Calculated properties

With r²SCAN+rVV10, we obtain for V_S in free-standing monolayer GaS (remark: not checked against measurements) a formation energy of the neutral defect relative to α-S of 3.02 eV, a formation energy at q = 0 under gallium-rich conditions of 1.56 eV and a formation energy at q = 0 under sulfur-rich conditions of 3.02 eV. Calculations on the etch step CCl4(g) → CCl3 (on 1 Ga and 1 O) + Cl (on 2 Zn) (CCl4 breaking its C-Cl bond) on bare amorphous InGaZnO4 (1.16 nm² cell) with rev-vdW-DF2//r²SCAN+rVV10 (remark: not checked against measurements; one patch of a glass that a learned potential made; the saddle may be that of another motion) yield a reaction barrier with respect to the adsorbed reactant of 0.40 eV, a relative energy of the transition state, with the separated reactants as zero of -0.39 eV, an activation barrier in the reverse direction of 2.21 eV and a max_(i<j) (E$_j$ − E$_i$) along the reaction path of 0.40 eV. Calculations on the gas-phase reaction MoCl5 + SiH(OSiH3)3 → Mo(Si(OSiH3)3)Cl4 + HCl (second reactant: a molecular model of a hydride; surface modeled: silica) with PBE0-D3(BJ)//ωB97X-D3(BJ) (remark: not checked against measurements; another of the model's groups binds in the highest saddle, which may lie too low) yield an activation enthalpy at 298 K relative to the separated reactants on the doublet surface of 49.0 kJ mol⁻¹. With RPBE//r²SCAN+rVV10, we obtain for the reaction 1/2 H2(g) → H(surface) on rearranged form of bare C54-TiSi2(001), after adsorbing 3.8 H per nm² (1.57 nm² cell) (remark: not checked against measurements) a mean reaction energy between zero coverage and this coverage of -0.01 eV and a coverage-averaged reaction energy, 0.6 nm⁻² → this coverage of 0.02 eV. With transition-state theory on r²SCAN+rVV10, we obtain for the reaction [C5H7O2]* + Hf(NEtMe)4 → NEtMe* + [C5H7O2]Hf(NEtMe)3 (Hf(NEtMe)4 = tetrakis(ethylmethylamido)hafnium) at a full inhibitor layer of acetylacetone (enol) (bound by Hacac + NH2* → C5H7O2* + NH3; 3.4 per nm²), less one molecule per cell, on non-crystalline Si$_3$N$_4$ with 4.3 surface NH$_2$ and 4.3 surface NH per square nanometer (A = 1.16 nm², P = 10 Pa) (remark: not checked against measurements; crowded by its periodic images; from a constrained structure, not a true saddle; its edge-sharing tetrahedra may be unusually reactive; one patch of a glass that a learned potential made; the slab has a lower form; with estimated vibrations) a log10 of the pre-exponential factor for the reaction from the adsorbed state in s⁻¹ at 250 °C of 13.1 and a log k (base 10, k in s⁻¹) for the surface reaction from the adsorbed state at 250 °C of -25.7. Calculations on an In atom (bonded to 5 O; to 6 O without the defect; 2.34 Å from the defect) at an O vacancy (charge 0; the missing O was bonded to 2 In and 2 Zn; nearest metals Zn at 1.7 Å, In at 1.7 Å, In at 2.3 Å, Zn at 3.0 Å and Ga at 3.5 Å) in In-Ga-Zn oxide (amorphous, 1:1:2 metal atomic ratio) with LAK on r²SCAN geometries (remark: such values missed their lab check, which had only other elements; a learned potential made the glass; the structure isn't a minimum in HSE06) yield a ¹¹⁵In nuclear quadrupole coupling constant (C_Q) of -231 MHz. With ωB97M-V//ωB97X-D3(BJ), we obtain for the gas-phase electron-impact dissociative ionization NiBr + e⁻ → Ni⁺ + Br + 2e⁻ (remark: not checked against measurements; includes a large, rough spin-orbit shift) a thermodynamic energy threshold E$_{thr}$ at 0 K of 10.95 eV. With rev-vdW-DF2, we obtain for solid Al(NMe3)2Cl3 (orthorhombic molecular crystal, Pnma (No. 62), Z = 4) an average Al–Cl bond length of 2.199 Å, an average Al–N bond length of 2.176 Å, an intermolecular d$_{min}$(Cl···H) of 2.84 Å, an intermolecular d$_{min}$(H···H) of 2.26 Å, an intermolecular d$_{min}$(C···H) of 3.07 Å and an intermolecular d$_{min}$(Al···C) of 4.32 Å. Calculations on silicon-vacancy-assisted migration of silicon-site boron in Si-I (path: the lowest for long-range travel, charge 0) with r2SCAN (remark: a rival form or path lies close; this method missed its lab check) yield a ΔV$_m$ (> 0 if the migration barrier rises under compression) of -9.2 Å^3, a lowest slope of migration energy vs. tensile biaxial strain in the (001) plane among hop orientations of 64 meV/%, a highest slope of migration energy vs. tensile biaxial strain in the (001) plane among hop orientations of 80 meV/%, a min. dE_m/dε over orientations (uniaxial stress ∥ [110], tensile ε > 0) of -73 meV/% and a max. dE_m/dε over orientations (uniaxial stress ∥ [110], tensile ε > 0) of 133 meV/%. With PBE0-D3(BJ) on r²SCAN+rVV10 geometries, we obtain for the reaction Si-C + NH3 → Si-NH2 + H-C of one molecule with one Si-C bond in amorphous hydrogenated silicon carbonitride (a-SiCN:H) containing 39 at.% hydrogen (Si$_{36}$N$_{22}$C$_{28}$H$_{54}$ model) (scissile bond of 1.96 Å chosen to give a low-energy transition structure, attacked Si center bearing 1 N and 3 C, departing C bearing 1 H and 3 Si, angled 102°, 111° and 121° from that bond) (remark: barely checked against measurements; the glass is a bond-switching model; probably about 0.2 eV too low, to judge by coupled cluster on molecules) an energy of the activated complex relative to the free gas and the bare glass of 0.47 eV and a transition-state energy above the molecule's lowest state beside the bond of 0.83 eV. With HSE06, we obtain for Ga on In's site in zinc-blende InP (F-43m) a shortest Ga–P bond length, q = 0 of 2.41 Å and an off-center displacement of Ga (charge state 0) of 0.01 Å. With harmonic transition-state theory on RPBE//rev-vdW-DF2, we obtain for the reaction RhO(EtCp)* → Rh(EtCp)* + O* on Rh(211) (remark: the barrier may be far too high, as the path may not begin at the reactant's lowest pose) a lg(k$_{rev}$/s⁻¹) at 300 °C, site-normalised, unit coverages of 6.3. Calculations on an O atom (bonded to 4 Zn; 3.41 Å from the defect) at an O vacancy (charge +2; the missing O was bonded to 1 In, 2 Ga and 1 Zn; nearest metals In at 2.2 Å, Ga at 2.2 Å, Ga at 2.4 Å, Zn at 3.1 Å and Ga at 3.2 Å) in In-Ga-Zn oxide (amorphous, 4:2:3 metal atomic ratio) with r2SCAN (remark: not checked against measurements; a learned potential made the glass; the structure isn't a minimum in HSE06; without the cell's charged background, about 0.2 eV higher per unit of positive charge; with the core hole its sign may differ) yield an initial-state O 1s core-level binding energy shift relative to the O average in the defect-free film of -0.61 eV and an initial-state O 1s core-level shift (CLS) from the same atom's binding energy in the pristine structure of -0.24 eV. With HSE06 on r²SCAN+rVV10 geometries, we obtain for Mn-substituted polar orthorhombic Hf$_{0.5}$Zr$_{0.5}$O$_2$ with Mn on 3.12% of cation sites and 1.56% of the O sites vacant to compensate it (fully relaxed, one Zr$_{16}$Hf$_{15}$MnO$_{63}$ SQS, uniform shift-across (SA) switching path through Pbcm, O passing through the cation planes) a computed E$_{gap}$ (at the transition state) of 3.7 eV. Calculations on an O vacancy with 2 N in place of 2 O beside it near the interface of amorphous HfO2 on amorphous In2O3 (2.0 Å into the amorphous HfO2 from interface 1) with HSE06 (remark: one site in one model) yield a total spin magnetic moment (q = 0) of 0.00 Bohr magnetons. With RPBE on rescaled r²SCAN geometries, we obtain for a free-standing (111) slab, 1.77 nm thick, of RuSi (Pm$\bar{3}$m) (thickness 21 atomic layers, two Si-terminated surfaces, T = 300 K, I ∥ [10$\bar{1}$]) (remark: not checked against measurements) a width-normalized ballistic conductance of 10.1 G₀/nm, a Sharvin conductance per unit cross section G$_{Sh}$/A of 0.439 ×10¹⁵ S/m², a bulk-normalized ballistic conductance per area of 0.997 and a relative conductivity σ/σ$_{bulk}$ (constant-τ approximation, same τ for both) of 0.776. With harmonic transition-state theory on rev-vdW-DF2, we obtain for the reaction Cu(hfac)2* + H* → Cu(hfac)* + Hhfac* on Al-terminated θ-CuAl2(001) (Hhfac: hexafluoroacetylacetone (enol), hfac: hexafluoroacetylacetonate) (remark: this method missed its lab check on barriers) a log10 of the forward reaction rate per site in s⁻¹ at unit coverages and 200 °C of 0.0, a log10 of the forward reaction rate per site in s⁻¹ at unit coverages and 300 °C of 2.2, a log10 of the forward reaction rate per site in s⁻¹ at unit coverages and 400 °C of 3.8 and a lg(k$_{rev}$/s⁻¹) at 300 °C, site-normalised, unit coverages of -1.4. With ωB97X-D3(BJ), we obtain for the SiCl$_3$(CH$_2$CH$_2$CH$_3$)···Si(O)(OSiH$_3$)$_3$ reactant complex on the gas-phase pathway to SiCl$_3$(CHCH$_2$CH$_3$) + Si(OH)(OSiH$_3$)$_3$ (doublet; second reactant: a molecular model of a non-bridging oxygen, which is an Si-O radical; surface modeled: silica) a length of the C–H bond that is cleaved in the reaction of 1.10 Å, a C-H MBO (bond broken on reaction) of 0.89, a d(O–H) for the bond formed by the reaction of 2.96 Å and an oxygen-hydrogen bond order from Mayer analysis for the bond that the reaction forms of 0.00. Calculations on an O atom (neighbours In at 2.15 Å (which has 6 O), In at 2.15 Å (5 O), In at 2.22 Å (6 O), In at 2.60 Å (5 O)) in amorphous In$_2$O$_3$ (quenched, defect-free, sample ID 1, 1 eV broadening applied, energy calibrant: measured ZnO peak) with r²SCAN with a full core hole (remark: not checked against measurements; a learned potential made the glass) yield an oxygen K-edge photoabsorption cross section at peak 1 of 3 of 0.97 Mb, an O K-edge XAS peak cross-section (peak 2 of 3) of 0.81 Mb and a photoabsorption cross-section σ at the 3rd of 3 O K-edge peaks of 0.67 Mb. With r²SCAN ΔSCF on r²SCAN+rVV10 geometries, we obtain for a C atom (in C2H6Al; bonded to 3 H and Al, and to Ru of the surface) of reacted AlMe3 (split into C2H6Al (on O and Ru) and CH3 (on Ru)) on Ru(0001) slab with an ordered (2×2) overlayer of O adatoms in threefold hcp positions (¼ monolayer) (0.99 nm⁻² coverage) (remark: its lab check passed, but had no case like this; other products may be lower) a C 1s core-level binding energy relative to E$_F$ (calibrated against one experimental peak) of 283.33 eV. Calculations on the (101)[010] symmetric tilt grain boundary in C11b WSi2 (tension ⊥ GB, T = 0 K, fixed lateral cell, 24-site bicrystal, min. width 3.2 Å, GB–GB distance 12 Å, E$_{cut}$ 450 eV, ε vs. clean bicrystal length, tension > 0) with r2SCAN (remark: not fully relaxed) yield a σ$_n$ at ε = 16.5% of 25.7 GPa and a σ$_n$ at ε = 18% of 28.1 GPa. With CCSD(T)//ωB97X-D3(BJ), we obtain for the gas-phase ion-pair formation e⁻ + TeCl(OMe) → TeCl⁻ + OCH3⁺ (rearranged) + e⁻ (remark: not checked against measurements) a thermodynamic energy threshold E$_{thr}$ at 0 K of 7.12 eV. With r2SCAN, we obtain for a Zn atom (neighbours O at 1.85, 1.86 and 1.98 Å; nearest metal Zn at 2.73 Å; 2.29 Å from the defect) at an O vacancy (charge +1; the missing O was bonded to 1 Ga and 2 Zn; nearest metals Zn at 1.7 Å, Ga at 1.7 Å, Zn at 2.3 Å, Zn at 2.6 Å and Ga at 3.3 Å) in In-Ga-Zn oxide (amorphous, 1:3:6 metal atomic ratio) (remark: a learned potential made the glass; this form is never the stable one in HSE06) an integrated s spin density within the atom's PAW sphere of -0.002 electrons, a p-orbital spin population in the atom's PAW sphere of 0.000 electrons and a spin-up minus spin-down d occupation in the atom's PAW sphere of 0.006 electrons. Calculations on the F_O defect in a-Ga-Zn-O (Ga/Zn = 1/2) (Fermi level at the conduction band edge, reference states ½F$_2$ and ½O$_2$, oxygen site with original nearest neighbors Ga (1.82 Å) and Zn (1.92, 1.99 Å)) with HISS (remark: a learned potential made the glass; not checked against measurements; one site in one model) yield a defect formation energy, q = +1 of -0.24 eV.